Calculated properties

Hf₆GeAs₂ (P-62m, hexagonal), P-62m order with 42% unlike pairs by PET-MAD-S 1.6 (machine-learned potential) => formation energy per atom -0.78 eV/atom
Sr2HfNiO6 (P4/mmm) by PET-OMat-S (machine-learned potential) => C44 58.11 GPa, Poisson's ratio from the Hill-averaged bulk and shear moduli 0.263, polycrystalline longitudinal sound velocity 6.005 km/s, polycrystalline transverse sound velocity 3.408 km/s, ΘD (elastic) 479.1 K
CsNa2AsSe4 (I-42m) by GGA-PBEsol => lowest q = 0 optical phonon frequency ν_opt (minus sign if imaginary) 26.14 cm⁻¹
CsScS₂ (R-3m, rhombohedral) by r²SCAN => calculated Eg 2.01 eV